Simulation summary

FeCo$_{3}$Ga$_{2}$ in P4/mmm; DFT-PBEsol; wavenumber of the lowest-lying optical phonon at the Brillouin zone centre (negative if imaginary): 135.2 cm^-1
Ta$_{4}$Pd(0 1 0) slab in Fmmm, 9.0 Å slab; DFT-PBEsol; E$_{vac}$ − E$_{F}$: 4.7 eV
NaAgF$_{2}$ in P6$_{3}$/mmc, potassium atom occupying a sodium lattice site, substitution level 1/8; DFT-r2SCAN; onset energy of strong light absorption (abs. coeff. 10/μm): 4.703 eV; 589 nm reflectivity: 6.130 %; optical constant n at 589 nm: 1.658; optical constant k at λ = 589 nm: 0.003; optical constant n at 193 nm: 1.677; optical constant k at λ = 193 nm: 0.528
ScRh$_{2}$PtB in P2/m, silver atom occupying a platinum lattice site, substitution level 1/6; DFT (LDA); density of electronic states g(E) within roughly 0.4 eV on either side of the Fermi level: 0.309 states/eV per atom
HfNi$_{2}$B$_{2}$ in I4/mmm, neutral missing nickel atom, 25-atom simulation cell; DFT-r2SCAN; density of electronic states g(E) within roughly 0.4 eV on either side of the Fermi level: 0.511 states/eV per atom
Cu3SbSe4 in I-42m; DFT-PBEsol; density of electronic states g(E) within roughly 0.4 eV on either side of the Fermi level: 0.385 states/eV per atom
HfCo2B2 in I4/mmm; DFT-HSE06; calculated VBM–CBM gap: 0.0 eV
ordered Sc$_{0.25}$In$_{0.375}$Ga$_{0.375}$N in Cm, neutral missing scandium atom (site 2 of 2), pure-element reservoirs, 32-atom supercell; DFT-PBEsol (remark: doubtful: the cell, or its vacuum, may be too small for this result); energy of formation: 8.9 eV
Sc$_{3}$ZnO in Pm$\bar{3}$m; r2SCAN+D3(BJ); volume per atom: 16 Å³/atom
Na3InCl6 in R3, Mg substituting for Na (site 3 of 3), 1 in 9; SCAN; total magnetic moment per cell: 1 Bohr magnetons; largest on-site spin moment: 0.403 Bohr magnetons
MgCd$_{2}$Se$_{3}$(1 1 0) slab in C2/m, 11.2 Å slab; r2SCAN+rVV10; E$_{vac}$ − E$_{CBM}$: 3.9 eV
Sn$_{2}$HgBi$_{2}$ in P$\bar{1}$; DFT (LDA); volume per atom: 28 Å³/atom
Sc$_{5}$AuCu$_{4}$ in P4/mmm; DFT-HSE06; density of electronic states g(E) within roughly 0.2 eV on either side of the Fermi level: 0.551 states/eV per atom
Cs$_{3}$YF$_{6}$ in P$\bar{1}$, selenium atom occupying a fluorine lattice site (site 1 of 3), substitution level 1/18; DD-r2SCANH; calculated E$_{gap}$ (HOMO-LUMO): 4.739 eV; total magnetic moment per cell: 1 Bohr magnetons; largest on-site spin moment: 0.738 Bohr magnetons
Hf$_{4}$VC$_{5}$, (001) thin film, approximately 11 Å thick, {100} in cubic notation, with boron replacing the outermost carbon; rev-vdW-DF2 (remark: doubtful); density of electronic states g(E) within roughly 0.2 eV on either side of the Fermi level: 0.381 states/eV per atom
AgAlS$_{2}$(1 0 0) slab in Pna2$_{1}$, 13.2 Å slab; DFT-PBEsol; valence band maximum below the vacuum level: 6.0 eV
Ag3AsS4 in Pmn21, Na substituting for Ag (site 2 of 2), 1 in 12; PET-OMAD-S (machine-learned potential); ΔE$_{sub}$: -1.6 eV
ordered In$_{0.5}$Ga$_{0.5}$As$_{0.25}$Sb$_{0.75}$(11$\bar{2}$0) slab in P3m1, 11.0 Å slab; DFT-r2SCAN; E$_{vac}$ − E$_{CBM}$: 4.0 eV
Ta$_{2}$NbAl$_{2}$, (100) thin film, ~14 Å thick, indexed on the ordered crystal's axes; DFT-PBEsol; E$_{vac}$ − E$_{F}$: 4.4 eV
CaLa$_{2}$Cu$_{4}$Si$_{4}$ in Immm, neutral missing silicon atom (3-fold site), 33-atom simulation cell; DFT-r2SCAN; density of electronic states g(E) within roughly 0.4 eV on either side of the Fermi level: 0.431 states/eV per atom
La6In2Al in P-62m, (10-10) surface, 14.6 Å film; DFT-r2SCAN; E$_{surf}$: 0.9 J/m²
MgPt3O8 in R-3m; MACE-MPA-0+D3(BJ) (machine-learned potential); volume per atom: 12 Å³/atom
2H-TaS$_{2}$, hafnium atom occupying a tantalum lattice site, x_Hf = 7.14%; HSE06+D3(BJ) (remark: doubtful: the cells may differ in a second way, such as a distortion that only some of them made, so their differences needn't come from the stated change); density of electronic states g(E) within roughly 0.4 eV on either side of the Fermi level: 0.360 states/eV per atom
ScAgF4 in P21/c; PET-MAD-S 1.6+D3(BJ) (machine-learned potential); volume per atom: 14 Å³/atom
AuAg$_{6}$In$_{2}$ in C2/m, neutral silver-on-indium antisite, pure-element reservoirs, 36-atom supercell; DFT-HSE06 (remark: doubtful: it includes the strain energy of another functional's geometry); energy of formation: 0.3 eV
Mg$_{3}$SSe$_{2}$(0 1 0) slab in Immm, 10.7 Å slab; DFT-HSE06; calculated direct band gap: 3.306 eV
GaAl2BP4 in Amm2, Zn substituting for Al, 1 in 8; OFR2 (remark: doubtful: it includes the strain energy of another functional's geometry); ΔE$_{sub}$: 1.2 eV
Y5Al3C4 in P4/mbm, P substituting for C (next to 1 Al), 1 in 16; DFT-HSE06; density of electronic states g(E) within roughly 0.4 eV on either side of the Fermi level: 0.230 states/eV per atom
PtAu$_{4}$Ag$_{4}$(0 0 1) slab in I4/mmm, 6.2 Å slab; HSEsol; calculated VBM–CBM gap: 0.0 eV
Y$_{4}$PtIn$_{3}$, (110) thin film, around 10 Å in thickness, indices relative to the ordered structure's axes, outermost Y exchanged for Sc; DFT-PBEsol; E$_{vac}$ − E$_{F}$: 3.8 eV
K2NaSbO4 in I-4, neutral Sb vacancy, 32-atom cell; DFT-HSE06; calculated E$_{gap}$ (HOMO-LUMO): 1.707 eV; total magnetic moment per cell: 5 Bohr magnetons; largest on-site spin moment: 1.204 Bohr magnetons
Mg$_{2}$Ga$_{2}$S$_{5}$ in P$\bar{3}$m1, neutral missing gallium atom, 36-atom simulation cell; rVV10; total magnetic moment per cell: 3 Bohr magnetons; largest on-site spin moment: 1.266 Bohr magnetons